Simulation summary

crystal	space group	case	theory	remark	result
GdTa6Cl18	R-3, #148	-	r2SCAN+rVV10 shifted to the HSE06 gap	-	static refractive index n(0) 2.32; electronic dielectric constant 5.39; refractive index n (λ = 589 nm) 1.74; birefringence Δn at long wavelengths 0.001; birefringence at 589 nm 0.097; direct absorption edge (α = 1 μm⁻¹) 1.84 eV
Ba4Ag2Zn	I4/mmm, #139	-	r²SCAN	-	reflectance trough wavelength 610 nm; dip reflectivity R_dip 31 %
IrTa(PO4)3	P1	193Ir Mössbauer spectrum	r²SCAN	-	average isomer shift relative to Ir metal -1.53 mm/s
K2NpPuBr8	P-1, #2	-	r2SCAN+rVV10 shifted to the HSE06 gap	-	static refractive index n(0) 1.73; electronic dielectric constant 3.00; refractive index n (λ = 589 nm) 1.77; birefringence Δn at long wavelengths 0.090; birefringence at 589 nm 0.111; direct absorption edge (α = 1 μm⁻¹) 2.84 eV
RbAuZrTe3	P2_1/m, #11	-	r2SCAN+rVV10	-	average partial charge on rubidium by Bader partitioning 0.78 e; average partial charge on gold by Bader partitioning -0.35 e; average partial charge on zirconium by Bader partitioning 1.81 e; average partial charge on tellurium by Bader partitioning -0.75 e
Ni12Ga3As	P4/mmm, #123	-	r²SCAN	-	bulk elastic modulus 204 GPa
NiPd5	P4/mmm	-	r²SCAN	-	ωp 6.00 eV; Fermi-surface rms average of vF 4.19 ×10⁵ m/s; electrical resistivity times electron MFP 7.35 ×10⁻¹⁶ Ω m²; minimum plasma frequency 5.43 eV; maximum plasma energy ħω_p 6.27 eV; ρ0λ along the best axis 6.64 ×10⁻¹⁶ Ω m²
BaLa2GeN4	Cmcm	-	r²SCAN	-	density-of-states mass of conduction electrons 0.59 mₑ; 300 K effective density of conduction-band states NC 1.1e+19 per cm³; E_CB2 − E_CB1 0.06 eV; hole effective mass 3.3 mₑ; density of states effective mass of holes 5.1 mₑ; 300 K effective density of valence-band states NV 2.9e+20 per cm³
La2Pt9Al16	Immm, #71	-	r²SCAN	-	electron occupation of the 5d subshell per lanthanum atom 2.2; barycentre of the filled part of the La 5d band referenced to the Fermi energy -2.62 eV; electron occupation of the 4f subshell per lanthanum atom 0.2; barycentre of the filled part of the La 4f band referenced to the Fermi energy -1.91 eV; electron occupation of the 5d subshell per platinum atom 9.0; barycentre of the filled part of the Pt 5d band referenced to the Fermi energy -4.38 eV
NiInSb	F-43m, #216	-	r²SCAN	metallic, and in good metals electrons carry most of the heat	electronic thermal conductivity κe at 300 K estimated using the Wiedemann-Franz law 63 W/m-K; bulk/shear modulus ratio 2.49; P-wave velocity VP 4.20 km/s; transverse wave speed cT 2.15 km/s; Debye-averaged speed of sound 2.41 km/s; T_Debye 264 K; minimum phonon thermal conductivity 0.64 W/m-K
Zr4CoBi	P21/m	-	r²SCAN	-	closest Zr–Co contact distance 2.45 angstrom; closest Zr–Bi contact distance 3.01 angstrom
La5Au2O2	Fmmm, #69	-	r2SCAN+rVV10	-	E_form -1.75 eV per atom
MgPtAu6	I4/mmm	-	r²SCAN	metallic, and in good metals electrons carry most of the heat	bulk/shear modulus ratio 5.30; P-wave velocity VP 3.29 km/s; transverse wave speed cT 1.28 km/s; Debye-averaged speed of sound 1.45 km/s; T_Debye 168 K; minimum phonon thermal conductivity 0.49 W/m-K
ordered Ba0.5Sr0.5Hf0.5Zr0.5O3	P2_1, #4	-	HSE06	-	theoretical energy gap 5.20 eV
Al2Te4O11	P2_1/c, #14	-	r²SCAN	-	elastic tensor component C11 122 GPa; elastic tensor component C12 18.2 GPa; elastic tensor component C13 16.1 GPa; elastic tensor component C22 126 GPa; elastic tensor component C23 66.4 GPa; elastic tensor component C33 137 GPa
C11H13BrO	P2_1, #4	-	r2SCAN+rVV10 shifted to the HSE06 gap	-	refractive index at 589 nm in a direction 46° from the a axis 1.66; refractive index along the b axis at 589 nm 1.72; principal index of refraction at λ = 589 nm with vibration direction 30° from c 1.92